Simulation summary

Al1 As2 Ga4 In1 P4 in Cm, #8
functional: HSE06@PBE
calculated band gap: 2.0 eV

Bi2 Ge1 Te4 in R3m, #160, atomically thin sheet, layer number N = 1
functional: LDA
remark: doubtful
ionization potential (IP): 5.5 eV

Br4 Zr1 in P2/c, #13
functional: LDA
remark: doubtful: it includes the strain energy of another functional's geometry
enthalpy of formation: -1.7 eV atom⁻¹
measured: Br4 Zr1 (Pa-3): formation enthalpy -760.7 kJ/mol, or -1.577 eV/atom (single crystal, 298.15 K, solution calorimetry)

Pd2 Si1 in P31m, #157, neutral Pd_{Si} (site 1 of 2), silicon-rich, 27 atoms/cell
functional: PET-MAD-S 1.6 (machine-learned potential)
E_f: 2.5 eV

Al6PN2As3 in P31m, neutral P-on-N antisite, 36-atom cell
functional: r²SCAN
average outward movement of the atoms coordinating the defect site: 0.326 Å
largest host-atom relaxation distance: 0.343 Å

GaAl4As3Sb2 in Cm, Si substituting for Sb (site 1 of 2), 1 in 6
functional: PBEsol+D3(BJ)
remark: doubtful: it includes the strain energy of another functional's geometry
substitution energy: 0.7 eV

Hf1 Se4 Ta1, Cl_{Se} (next to 1 Hf and 2 Ta) in a sheet, biaxial strain ε∥ = -3%, Cl doping level 12.5%
functional: r²SCAN
density of states within about 0.4 eV of the Fermi energy: 0.297 states/eV per atom

A15 V3Al, neutral Va_{V}, vanadium-rich, 32 atoms/cell
functional: optB86b-vdW
remark: doubtful: it includes the strain energy of another functional's geometry
E_f: 2.0 eV